Crystal & Symmetry & Functional & Remark & Result \\
\hline
La$_3$Ag$_4$Ga$_2$ & C2/m & r2SCAN & - & stiffness matrix element C$_{46}$ -7.3 GPa \\
La$_2$Rh$_2$Ga & C2/c & r2SCAN & - & stiffness matrix element C$_{44}$ 21.2 GPa; stiffness matrix element C$_{55}$ 14.6 GPa; stiffness matrix element C$_{66}$ 32.2 GPa; stiffness matrix element C$_{15}$ -7.0 GPa; stiffness matrix element C$_{25}$ 11.2 GPa; stiffness matrix element C$_{35}$ 2.8 GPa \\
NaVO2F2 & P21 & r2SCAN & - & stiffness matrix element C$_{44}$ 9.4 GPa; stiffness matrix element C$_{55}$ 12.4 GPa; stiffness matrix element C$_{66}$ 48.8 GPa; stiffness matrix element C$_{15}$ 5.4 GPa; stiffness matrix element C$_{25}$ 4.2 GPa; stiffness matrix element C$_{35}$ -10.1 GPa \\
NiRhCuSb & F$\bar{4}$3m & r2SCAN & elastically unstable & stiffness matrix element C$_{11}$ 168 GPa; stiffness matrix element C$_{12}$ 190 GPa; stiffness matrix element C$_{44}$ 76.8 GPa \\
Gd$_3$GaO$_6$ & Cmc2$_1$ & r2SCAN & - & stiffness matrix element C$_{44}$ 56.8 GPa; stiffness matrix element C$_{55}$ 49.6 GPa; stiffness matrix element C$_{66}$ 47.5 GPa \\
Ba(OH)Br & Pnma & r2SCAN & - & stiffness matrix element C$_{44}$ 9.3 GPa; stiffness matrix element C$_{55}$ 11.3 GPa; stiffness matrix element C$_{66}$ 9.0 GPa \\
C$_9$H$_{14}$CdN$_3$NaO$_{10}$ & P$\bar{1}$ & r2SCAN+rVV10 & - & stiffness matrix element C$_{24}$ 4.4 GPa; stiffness matrix element C$_{25}$ 7.6 GPa; stiffness matrix element C$_{26}$ 16.8 GPa; stiffness matrix element C$_{34}$ 14.0 GPa; stiffness matrix element C$_{35}$ 9.2 GPa; stiffness matrix element C$_{36}$ 11.2 GPa \\
Ba$_3$Pd$_2$Ga$_2$ & Immm & r2SCAN & - & stiffness matrix element C$_{11}$ 58.3 GPa; stiffness matrix element C$_{12}$ 29.2 GPa; stiffness matrix element C$_{13}$ 40.5 GPa; stiffness matrix element C$_{22}$ 52.2 GPa; stiffness matrix element C$_{23}$ 22.6 GPa; stiffness matrix element C$_{33}$ 38.8 GPa \\
BaIn$_{11}$Ga & C2/m & r2SCAN & - & stiffness matrix element C$_{44}$ 9.7 GPa; stiffness matrix element C$_{55}$ 6.8 GPa; stiffness matrix element C$_{66}$ 8.3 GPa; stiffness matrix element C$_{15}$ -5.1 GPa; stiffness matrix element C$_{25}$ -1.9 GPa; stiffness matrix element C$_{35}$ -1.1 GPa \\
C$_{15}$H$_{10}$ClNO$_2$ & P$\bar{1}$ & r2SCAN+rVV10 & - & stiffness matrix element C$_{44}$ 6.5 GPa; stiffness matrix element C$_{55}$ 2.1 GPa; stiffness matrix element C$_{66}$ 3.9 GPa; stiffness matrix element C$_{14}$ -0.2 GPa; stiffness matrix element C$_{15}$ 2.1 GPa; stiffness matrix element C$_{16}$ -1.2 GPa \\
MnSnF$_4$ & P$\bar{1}$ & r2SCAN+U & - & stiffness matrix element C$_{11}$ 54.7 GPa; stiffness matrix element C$_{12}$ 11.7 GPa; stiffness matrix element C$_{13}$ 16.6 GPa; stiffness matrix element C$_{22}$ 53.9 GPa; stiffness matrix element C$_{23}$ 11.5 GPa; stiffness matrix element C$_{33}$ 66.5 GPa \\
V$_6$MoRu & Amm2 & r2SCAN & - & stiffness matrix element C$_{11}$ 293 GPa; stiffness matrix element C$_{12}$ 205 GPa; stiffness matrix element C$_{13}$ 159 GPa; stiffness matrix element C$_{22}$ 333 GPa; stiffness matrix element C$_{23}$ 156 GPa; stiffness matrix element C$_{33}$ 355 GPa \\
Sc$_5$MgZr$_4$ & P4/mmm & r2SCAN & - & stiffness matrix element C$_{11}$ 116 GPa; stiffness matrix element C$_{12}$ 26.6 GPa; stiffness matrix element C$_{13}$ 50.7 GPa; stiffness matrix element C$_{33}$ 88.9 GPa; stiffness matrix element C$_{44}$ 46.8 GPa; stiffness matrix element C$_{66}$ 20.3 GPa \\
ScRuSi$_2$ & Pnma & r2SCAN & - & stiffness matrix element C$_{44}$ 72.6 GPa; stiffness matrix element C$_{55}$ 78.6 GPa; stiffness matrix element C$_{66}$ 67.5 GPa \\
SrLaBi & I4/mmm & r2SCAN+rVV10 & - & stiffness matrix element C$_{11}$ 58.9 GPa; stiffness matrix element C$_{12}$ 18.5 GPa; stiffness matrix element C$_{13}$ 22.5 GPa; stiffness matrix element C$_{33}$ 81.0 GPa; stiffness matrix element C$_{44}$ 25.0 GPa; stiffness matrix element C$_{66}$ 28.4 GPa \\
ZnCo$_4$Se$_8$ & F$\bar{4}$3m & r2SCAN & - & stiffness matrix element C$_{11}$ 99.6 GPa; stiffness matrix element C$_{12}$ 55.9 GPa; stiffness matrix element C$_{44}$ 16.5 GPa \\